First-principles data

[revPBE] fcc copper: electronic density of states near the Fermi level (within about 0.2 eV) = 0.289 states/eV per atom, average band velocity magnitude at EF = 11.28 10⁵ m/s
[r2SCAN+rVV10] Pb2TiNbO6 [P4/mmm]: electronic density of states near the Fermi level (within about 0.2 eV) = 0.234 states/eV per atom